Simulation summary

According to r²SCAN0, wurtzite GaN (P63mc) has a highest Γ-point phonon frequency including LO-TO splitting of 778 cm⁻¹. When it is measured, the zone-centre LO phonon is 746 cm⁻¹ (wurtzite, single crystal, E1).

According to LDA, cubic ZrO2 (Fm-3m) has a highest Γ-point phonon frequency including LO-TO splitting of 664 cm⁻¹ and a wavenumber of the LO mode at the zone centre of 664 cm⁻¹. Measurements on ZrO2 (Fm-3m) find a zone-centre LO phonon of 680 cm⁻¹ (fluorite).

According to OFR2, α-Sn (Fd-3m) (remark: the same as without the splitting, since it has no polar mode) has a highest Γ-point phonon frequency including LO-TO splitting of 186 cm⁻¹. Experiment gives it a zone-centre LO phonon of 6 THz, or 200 cm⁻¹ (α (diamond type)).

At the r²SCANh level, γ-CuI (F-43m) shows a highest Γ-point phonon frequency including LO-TO splitting of 144 cm⁻¹ and a wavenumber of the LO mode at the zone centre of 144 cm⁻¹. As measured, CuI (F-43m) has a zone-centre LO phonon of 18.7 meV (zincblende, 4 K).

At the RPBE level, rock-salt RbCl (Fm-3m) shows a highest Γ-point phonon frequency including LO-TO splitting of 149 cm⁻¹ and a wavenumber of the LO mode at the zone centre of 149 cm⁻¹. Measurements on it find a zone-centre LO phonon of 173 cm⁻¹ (infrared reflectivity oscillator fit).

According to revTPSS, AuAgTe4 (P2/c) (remark: the same as without the splitting, since it is a metal in revTPSS) has a highest Γ-point phonon frequency including LO-TO splitting of 170 cm⁻¹.

At the HSEsol level, spinel ZnGa2O4 (Fd-3m) shows a highest Γ-point phonon frequency including LO-TO splitting of 732 cm⁻¹.

According to PBE, rock-salt BaSe (Fm-3m) has a highest Γ-point phonon frequency including LO-TO splitting of 164 cm⁻¹ and a wavenumber of the LO mode at the zone centre of 164 cm⁻¹. Experimentally, it has a zone-centre LO phonon of 156 cm⁻¹.

At the revPBE level, rutile ZnF2 (P42/mnm) shows a highest Γ-point phonon frequency including LO-TO splitting of 460 cm⁻¹.

At the PBE level, β-CrK2O4 shows a highest Γ-point phonon frequency including LO-TO splitting of 956 cm⁻¹.

According to PBE, HfCs2F6 (P-3m1) has a highest Γ-point phonon frequency including LO-TO splitting of 555 cm⁻¹.

At the PBEsol, harmonic, on the crystal relaxed again in that level, tetragonal BiOI shows a highest Γ-point phonon frequency including LO-TO splitting of 480 cm⁻¹.

According to BLYP, K4Nb6O17 (Pna21) has a highest Γ-point phonon frequency including LO-TO splitting of 884 cm⁻¹.

At the OFR2 level, rock-salt AgF (Fm-3m) (remark: the same as without the splitting, since it is a metal in OFR2) shows a highest Γ-point phonon frequency including LO-TO splitting of 193 cm⁻¹. In experiments on it, the zone-centre LO phonon is 9.6 THz (NaCl structure).

According to PBE, CaO2H2 (P-3m1) has a highest Γ-point phonon frequency including LO-TO splitting of 3713 cm⁻¹.

According to rev-vdW-DF2, Sn4As3 (R-3m) (remark: the same as without the splitting, since it is a metal in rev-vdW-DF2) has a highest Γ-point phonon frequency including LO-TO splitting of 164 cm⁻¹.

At the revPBE+D3 level, ZnTe shows a highest Γ-point phonon frequency including LO-TO splitting of 210 cm⁻¹ and a wavenumber of the LO mode at the zone centre of 210 cm⁻¹. Experiment gives it a zone-centre LO phonon of 210 cm⁻¹ (zincblende, 298 K).

According to PBE0, inverse spinel Fe2NiO4 (Imma) has a highest Γ-point phonon frequency including LO-TO splitting of 718 cm⁻¹.

According to RPBE, α-CsCl (Pm-3m) has a highest Γ-point phonon frequency including LO-TO splitting of 129 cm⁻¹ and a wavenumber of the LO mode at the zone centre of 129 cm⁻¹. When it is measured, the zone-centre LO phonon is 160 cm⁻¹ (CsCl type).

According to r²SCAN+D4, HgCr2S4 (Fd-3m) (remark: with HSE06's ε∞) has a highest Γ-point phonon frequency including LO-TO splitting of 389 cm⁻¹.

According to PBE+D3, covellite CuS (remark: the same as without the splitting, since it is a metal in PBE+D3) has a highest Γ-point phonon frequency including LO-TO splitting of 450 cm⁻¹.

At the B3LYP level, Ti3GeC2 (P63/mmc) (remark: the same as without the splitting, since it is a metal in B3LYP) shows a highest Γ-point phonon frequency including LO-TO splitting of 675 cm⁻¹.

According to r2SCAN, inverse spinel Fe3O4 (remark: the same as without the splitting, since it is a metal in r²SCAN) has a highest Γ-point phonon frequency including LO-TO splitting of 661 cm⁻¹.

At the r²SCAN0 level, wurtzite CdS shows a highest Γ-point phonon frequency including LO-TO splitting of 306 cm⁻¹. Measurements on it find a zone-centre LO phonon of 37.7 meV (wurtzite, 4 K).

At the r2SCAN level, B1 CrN (remark: with PBEsol+U's ε∞) shows a highest Γ-point phonon frequency including LO-TO splitting of 621 cm⁻¹ and a wavenumber of the LO mode at the zone centre of 621 cm⁻¹.

According to PBE, Nb2CAs MAX phase (P63/mmc) (remark: the same as without the splitting, since it is a metal in PBE) has a highest Γ-point phonon frequency including LO-TO splitting of 601 cm⁻¹.

According to optB86b-vdW, monoclinic perovskite MnBiO3 (C2/c) (remark: the same as without the splitting, since it is a metal in optB86b-vdW) has a highest Γ-point phonon frequency including LO-TO splitting of 523 cm⁻¹.

At the r²SCAN+D4 level, calomel (HgCl) shows a highest Γ-point phonon frequency including LO-TO splitting of 279 cm⁻¹.

At the HSE06+D3 level, xenotime TmPO4 shows a highest Γ-point phonon frequency including LO-TO splitting of 1228 cm⁻¹.

At the r²SCANh level, Ca12Al14O33 (I-4) shows a highest Γ-point phonon frequency including LO-TO splitting of 945 cm⁻¹.

According to r²SCANh, LiYF4 (I41/a) has a highest Γ-point phonon frequency including LO-TO splitting of 591 cm⁻¹.

According to B3LYP, scheelite-type MoPbO4 has a highest Γ-point phonon frequency including LO-TO splitting of 900 cm⁻¹.